Calculated properties

rutile-type IrO2, (101)-oriented surface, 10.3 Å thick film / r2SCAN+D3(BJ) / density of states within about 0.2 eV of the Fermi level: 0.506 states/eV per atom
Hf2MnRh in P4/mmm, (110)-oriented surface, 6.7 Å thick film / hybrid DFT (HSE06) / density of states within about 0.2 eV of the Fermi level: 0.607 states/eV per atom / spin polarisation near the Fermi level: -38.40 % / largest spin moment on one atom: 3.670 μB
TaV2Ge6 in C222, (001)-oriented surface, 6.6 Å thick film / DFT (r2SCAN) / density of states within about 0.2 eV of the Fermi level: 0.652 states/eV per atom / spin polarisation near the Fermi level: 10.75 % / largest spin moment on one atom: 1.958 μB
CoCu6 in R-3m, (10-11)-oriented surface, 10.8 Å thick film / DFT (r2SCAN) / density of states within about 0.2 eV of the Fermi level: 0.381 states/eV per atom / spin polarisation near the Fermi level: -26.27 % / largest spin moment on one atom: 1.961 μB